With PBE0-D3(BJ), we obtain for gaseous GaCl2(NHtBu) a dipole moment of 3.15 D, a HOMO energy of -7.32 eV, a computed HOMO-LUMO gap of 6.20 eV, a zero-point energy of 369.1 kJ/mol, a standard entropy at 298 K of 455 J/(mol K) and a harmonic wavenumber of the strongest infrared band of 1252 cm-1.

Calculations on gaseous SbS (name: antimony monosulfide) with ωB97M-V without VV10//ωB97X-D3(BJ) yield a dipole moment of 2.44 D.

Calculations on gaseous In(CH2tBu)Cl2 with PBE0-D3(BJ) yield a dipole moment of 4.52 D, a HOMO energy of -8.09 eV, a computed HOMO-LUMO gap of 6.51 eV, a zero-point energy of 396.9 kJ/mol, a standard entropy at 298 K of 458 J/(mol K) and a harmonic wavenumber of the strongest infrared band of 355 cm-1.

With PBE0-D3(BJ), we obtain for gaseous InH2(NEt2) a dipole moment of 0.55 D, a HOMO energy of -5.97 eV, a computed HOMO-LUMO gap of 4.77 eV, a zero-point energy of 394.7 kJ/mol, a standard entropy at 298 K of 404 J/(mol K) and a harmonic wavenumber of the strongest infrared band of 1827 cm-1.

With scalar-relativistic r2SCAN, we obtain for the sulfur–potassium neutral-atom pair in isolation (for the lowest state found, signed by the polarity of the potassium end) a dipole moment (1.6 Å apart) of 2.97 D, a dipole moment (1.8 Å apart) of 5.43 D, a dipole moment (2 Å apart) of 6.58 D and a dipole moment (2.2 Å apart) of 7.52 D.

Calculations on an isolated pair of neutral Rb and I atoms (lowest electronic state found, positive if the I end is positive) with scalar-relativistic r2SCAN yield a dipole moment (1.3 Å apart) of -0.14 D, a dipole moment (1.4 Å apart) of -0.33 D, a dipole moment (1.5 Å apart) of 0.61 D, a dipole moment (1.6 Å apart) of 0.28 D, a dipole moment (1.8 Å apart) of -2.09 D and a dipole moment (2 Å apart) of -4.67 D.

Calculations on the nickel–silver neutral-atom pair in isolation (for the lowest state found, signed by the polarity of the silver end) with scalar-relativistic r2SCAN yield a dipole moment (2.2 Å apart) of 0.22 D.

Calculations on the magnesium–cobalt neutral-atom pair in isolation (for the lowest state found, signed by the polarity of the cobalt end) with scalar-relativistic r2SCAN yield a dipole moment (0.15 Å apart) of -2.87 D, a dipole moment (0.2 Å apart) of -2.89 D, a dipole moment (0.25 Å apart) of -2.87 D, a dipole moment (0.3 Å apart) of 1.50 D, a dipole moment (0.35 Å apart) of 1.44 D and a dipole moment (0.4 Å apart) of 1.30 D.

With scalar-relativistic r2SCAN, we obtain for the nitrogen–yttrium neutral-atom pair in isolation (for the lowest state found, signed by the polarity of the yttrium end) a dipole moment (1 Å apart) of 2.12 D, a dipole moment (1.1 Å apart) of 2.62 D, a dipole moment (1.2 Å apart) of 3.18 D, a dipole moment (1.3 Å apart) of 3.99 D, a dipole moment (1.4 Å apart) of 4.93 D and a dipole moment (1.5 Å apart) of 5.79 D.

Calculations on the barium–platinum neutral-atom pair in isolation (for the lowest state found, signed by the polarity of the platinum end) with scalar-relativistic r2SCAN yield a dipole moment (1.5 Å apart) of -6.31 D, a dipole moment (1.6 Å apart) of -6.38 D, a dipole moment (1.8 Å apart) of -6.48 D, a dipole moment (2 Å apart) of -6.78 D and a dipole moment (2.2 Å apart) of -7.37 D.

With PBE0-D3(BJ), we obtain for gaseous [GaH2(OH)]2 a dipole moment of 0.00 D, a HOMO energy of -8.03 eV, a computed HOMO-LUMO gap of 7.24 eV, a zero-point energy of 152.7 kJ/mol, a standard entropy at 298 K of 343 J/(mol K) and a harmonic wavenumber of the strongest infrared band of 2009 cm-1.

With ωB97M-V without VV10//ωB97X-D3(BJ), we obtain for gaseous HCHO (name: formaldehyde) a dipole moment of 2.40 D.